P substituting for Mo at the (112)[1-10] symmetric tilt grain boundary in C11b MoSi2, 1.22 solute atoms per nm² by r2SCAN meta-GGA (remark: not checked against measurements) => segregation energy from the same sort of site in bulk MoSi₂ (negative if bound) at the most stable site -2.63 eV